Calculated properties

We ran HISS on extra H atom at an interstitial site near the amorphous Hf0.5Zr0.5O2/amorphous SiO2 interface (4.5 Å inside a-Hf0.5Zr0.5O2 from interface 1, coordinated by 1 O (q = +2) or by 1 Hf and 1 Zr (q = -2), EF = EV of a-Hf0.5Zr0.5O2, H2 molecule reference) (remark: one site in one model; its depth differs with its charge; not checked against measurements) and found that its formation energy, charge state -1 is 4.87 eV.